{"formula": "ZrSnS4 (zirconium tin sulfide)", "sg": "No. 15", "case": "2D slab, 1-layer", "xc": "TM", "electron effective mass m* [m_e]": 0.55}
{"formula": "Sn3Ge2Si7", "sg": "No. 8", "xc": "PBEsol", "K0 [GPa]": 70}